DFT results

At the r2SCAN meta-GGA level, Cu1 Hf1 Pt2 (space group P4/mmm) shows a states at the Fermi level of 0.23 per eV per atom.

According to r2SCAN meta-GGA, WPd2Au (space group P4/mmm) has a states at the Fermi level of 0.48 per eV per atom.